First-principles data

DFT (r2SCAN) run on amorphous InGaZnO4 of low density (5.53 g/cm³), Zn atom (bonded to 4 O; 3.42 Å from the defect) at an O vacancy (charge 0; the missing O was bonded to 1 In, 2 Ga and 1 Zn; nearest metals Ga at 1.7 Å, Zn at 1.8 Å, In at 2.4 Å, Ga at 2.5 Å and Ga at 3.4 Å) (remark: not checked against measurements; a learned potential made the glass; with the core hole its sign may differ) finished: initial-state Zn 1s binding-energy shift (relative to its element's mean in the defect-free film) = 0.03 eV, initial-state Zn 1s binding-energy shift (relative to the same atom without the defect) = 0.05 eV